{"formula": "Al1 N1", "case": "Ga_Al-V_Al pair, spin-1 center in the -1 charge state, symmetry close to C1", "xc": "r2SCAN on HSE06 geometries", "net spin on all the Al atoms [electrons]": 0.00, "net spin on all the Ga atoms [electrons]": 0.00, "net spin on all the N atoms [electrons]": 2.00}
{"formula": "α-Al2O3", "sg": "R-3c", "case": "C on O's site next to Ca on Al's site, charge -1, spin 1, about C1 symmetry", "xc": "PBEsol on HSE06 geometries", "net spin on all the Al atoms [electrons]": 0.14, "net spin on all the C atoms [electrons]": 1.42, "net spin on all the Ca atoms [electrons]": 0.06, "net spin on all the O atoms [electrons]": 0.38}